First-principles data

Q: What does r2SCAN with spin–orbit coupling give for electrons in berlinite (AlPO4) (P3121)?
A: The maximum PF/τ at 300 K is 2.9 ×10¹⁰ W/(m K² s), the maximum PF/τ at 600 K is 8.4 ×10¹⁰ W/(m K² s) and the maximum PF/τ at 900 K is 15 ×10¹⁰ W/(m K² s).

Task: estimate the r2SCAN with spin–orbit coupling result for holes in tetragonal Rh2MoO6 (No. 136) (remark: The undoped crystal's own electrons and holes change the coefficient by 10 μV/K or more up to 10²¹ per cm³ at 300 K, up to 10²¹ at 600 K and up to 10²¹ at 900 K, and the second set's often at heavier doping and lower temperature too. Those values, of which some even have their sign reversed, hang on the overlap, and on giving electrons and holes the same relaxation time. r2SCAN can close a real gap. HSE06 gives these bands a gap of 0.63 eV).
Answer: maximum PF/τ at 300 K 5.6 ×10¹⁰ W/(m K² s) and maximum PF/τ at 600 K 1.2 ×10¹⁰ W/(m K² s)

Q: What does r2SCAN with spin–orbit coupling give for electrons in rhombohedral InSbTe3 (No. 160) (remark: The undoped crystal's own electrons and holes change the coefficient by 10 μV/K or more up to 10¹⁹ per cm³ at 300 K, up to 10²⁰ at 600 K and up to 10²⁰ at 900 K, and the second set's often at heavier doping and lower temperature too. Those values hang on the overlap, and on giving electrons and holes the same relaxation time. r2SCAN can close a real gap. HSE06 gives these bands a gap of 0.12 eV)?
A: The maximum S²σ/τ at 300 K for abs(S) ≥ 100 μV/K is 20 ×10¹⁰ W/(m K² s).

Task: estimate the r2SCAN with spin–orbit coupling result for holes in cubic Ba2RuH6 (No. 225) (remark: The holes are so heavy that they may hop rather than move in bands, which the calculation assumes).
Answer: maximum PF/τ at 300 K 11 ×10¹⁰ W/(m K² s), maximum PF/τ at 600 K 18 ×10¹⁰ W/(m K² s) and maximum PF/τ at 900 K 18 ×10¹⁰ W/(m K² s)